Simulation summary

According to r²SCAN+rVV10, PdIn5 [P4/mmm] has a ΔE_f of -0.23 eV atom⁻¹.